Simulation summary

[r²SCAN] Ba2Cu5F14 (space group C2/c, monoclinic): Cu–F nearest-neighbor distance = 1.86 Å, Ba–F nearest-neighbor distance = 2.64 Å
[r²SCAN] FeCoNi2 (space group I4/mmm): intraband plasma frequency = 6.45 eV, √⟨v_F²⟩ = 5.36 ×10⁵ m/s, ρ0 × λ = 8.47 ×10⁻¹⁶ Ω m², lowest plasma frequency ωp = 6.26 eV, maximum plasma frequency = 6.82 eV, resistivity scaling figure of merit ρλ for the best axis = 7.28 ×10⁻¹⁶ Ω m²
[r²SCAN] Na3Sc(PO4)2 (space group C2/m, monoclinic): electron m* (∥ b) = 2.4 m₀, conduction-band effective mass along a = 4.0 m₀, me*[001] = 19 m₀
[r²SCAN] PdPt6Cu5 (space group P2/m, monoclinic): average Pd Bader charge = 0.08 e, average Pt Bader charge = -0.36 e, average Cu Bader charge = 0.42 e
[r²SCAN+rVV10] Y6Sn2SbSe3 (space group C2/m, monoclinic): N_4d(EF) of Y in states/(eV·Y atom) = 0.31, N_5s(EF) of Sn in states/(eV·Sn atom) = 0.001, N_5p(EF) of Sn in states/(eV·Sn atom) = 0.17, N_5s(EF) of Sb in states/(eV·Sb atom) = 0.002, N_5p(EF) of Sb in states/(eV·Sb atom) = 0.076, N_4p(EF) of Se in states/(eV·Se atom) = 0.048
[r²SCAN] Mn12Fe17 (space group I-43m, cubic): manganese 3d occupation number per atom = 5.8, manganese 3d band centre (filled states only, Fermi level at zero) = -2.80 eV, iron 3d occupation number per atom = 6.7, iron 3d band centre (filled states only, Fermi level at zero) = -2.77 eV
[r²SCAN] Mg2TiRh4Ge (space group P4/mmm): reflectance at 450 nm = 51 %, reflectance at 550 nm = 51 %, reflectance at 633 nm = 50 %, reflectance at 650 nm = 50 %
[r²SCAN] Rh4PdIn5 (space group P4/mmm, tetragonal): DOS at EF = 0.38 per eV per atom
[r²SCAN] Ba2Mg3Ga2 (space group C2/m, monoclinic): ħω_p (intraband, unscreened) = 3.32 eV, minimum Drude plasma frequency over polarization directions = 2.27 eV, energy of the lowest-lying plasmon = 9.85 eV, αs (opaque sample) = 45 %, visible light transmission (VLT) through a 10 nm film = 24 %, hyperbolic window width = 0.00 eV
[HSE06] NaGaGeO4 (space group I-4): computed Eg (direct) = 5.33 eV, computed band gap in the presence of spin-orbit coupling = 5.23 eV
[r²SCAN] SrGa2As2 (space group P2/m, monoclinic): Bader volume averaged over Sr sites = 19.8 Å³, Bader volume averaged over Ga sites = 18.8 Å³, Bader volume averaged over As sites = 32.3 Å³
[r²SCAN] Ca3Cu4 (space group Cmcm, orthorhombic): abs. cross section per particle volume (small sphere in water, 400–700 nm) = 36 μm²/μm³, abs. cross section per particle volume (small sphere in water, 700–1350 nm) = 4.1 μm²/μm³
[r²SCAN] Mg4AgGa5 (space group P4/mmm): average Mg Bader charge = 1.52 e, average Ag Bader charge = -0.19 e, average Ga Bader charge = -1.18 e
[HSE06] Ca2InAlSe5 (space group Cmc2_1, orthorhombic): computed bandgap energy = 2.2 eV
[r²SCAN+rVV10] C28H38Br2Cu2N2P2PtS2 (space group P-1, triclinic): shear modulus of elasticity = 5.0 GPa, Young's modulus of elasticity = 13.1 GPa, Poisson ratio = 0.30, theoretical density = 2.02 g/cm³, bulk modulus (K) = 10.0 GPa, elastic anisotropy (universal index) = 1.7
[r²SCAN+rVV10] Cs2Sc2TeSe3 (space group P3m1, trigonal): electron DOS mass mde = 1.6 m₀, effective DOS Nc (T = 300 K) = 4.9e+19 cm⁻³, energy difference between the first and second conduction bands = 0.17 eV, hole effective mass mh* = 0.56 m₀, hole density-of-states effective mass = 1.5 m₀, VB effective density of states at 300 K = 4.7e+19 cm⁻³